Simulation summary

Cd2InPO2 (space group I4/mmm) was studied in PBEsol, where its E_f equals -0.51 eV atom⁻¹.

In experiments on MgH2 (P42/mnm), the formation enthalpy is -75.3 kJ/mol, or -0.26 eV/atom (298.15 K). rutile-type MgH2 was studied in PBEsol, where its E_f equals -0.21 eV atom⁻¹.

Within PBE, HgZnF4 (space group I41/amd) is found to have an E_f of -1.74 eV atom⁻¹.

Within TPSS, Rh5Ni (space group P-6m2) is found to have an E_f of 0.07 eV atom⁻¹.

Within PBEsol, Al2AsSb (space group R3m) is found to have an E_f of -0.24 eV atom⁻¹.

AlBNSb (space group P-6m2) was studied in LDA, where its E_f equals 0.19 eV atom⁻¹.

Y2RuMnO6 (space group Fm-3m) was studied in LDA, where its E_f equals -2.40 eV atom⁻¹.

Within PBE+U, In3V5O14 (space group P31m) is found to have an E_f of -2.08 eV atom⁻¹.

Within PBE, RbNiF3 (space group Pm-3m) (remark: doubtful: it includes the strain energy of another functional's geometry) is found to have an E_f of -2.13 eV atom⁻¹.

Ag9Sn5 (space group P3m1) was studied in vdW-DF-C09, where its E_f equals 0.10 eV atom⁻¹.

Al3Sn (space group Pm-3n) was studied in r2SCAN (remark: doubtful: it includes the strain energy of another functional's geometry), where its E_f equals 0.33 eV atom⁻¹.

Rb2SnF6 (space group Fm-3m) was studied in SevenNet-0 (machine-learned potential), where its E_f equals -2.71 eV atom⁻¹.

Within optB86b-vdW, WVC2 (space group Pmm2) is found to have an E_f of -0.18 eV atom⁻¹.

Sm2Mn15Ni2 (space group R-3m) was studied in PBE, where its E_f equals 0.03 eV atom⁻¹.

Within PW91, AuCu3Ge4 (space group P2/m) is found to have an E_f of 0.06 eV atom⁻¹.

Pt3Ni3GeSi2 (space group P-6) was studied in PBE, where its E_f equals -0.55 eV atom⁻¹.

Li4Ga4SSe7 (space group P3m1) was studied in LDA (remark: doubtful: it includes the strain energy of another functional's geometry), where its E_f equals -0.63 eV atom⁻¹.

In5P2As3 (space group R3m) was studied in PET-MAD-S 1.6 (machine-learned potential), where its E_f equals -0.37 eV atom⁻¹.

Within r2SCAN+rVV10, Ta2TiCN2 (space group Amm2) (remark: doubtful: it includes the strain energy of another functional's geometry) is found to have an E_f of -1.09 eV atom⁻¹.

Within LDA, ZrW3Si4 (space group Pmm2) (remark: doubtful: it includes the strain energy of another functional's geometry) is found to have an E_f of -0.18 eV atom⁻¹.

Within LDA, ZrGeN2 (space group R-3m) (remark: doubtful: it includes the strain energy of another functional's geometry) is found to have an E_f of -0.87 eV atom⁻¹.

Rb2Mn3SnO9 (space group P63/m) was studied in PBE+U, where its E_f equals -1.77 eV atom⁻¹.

Hf2RuNiSi2 (space group R-3m) was studied in PBE (remark: doubtful: it includes the strain energy of another functional's geometry), where its E_f equals -0.32 eV atom⁻¹.

Ti2Ta2Ru5Ni (space group P4mm) was studied in r2SCAN (remark: doubtful: it includes the strain energy of another functional's geometry), where its E_f equals -0.47 eV atom⁻¹.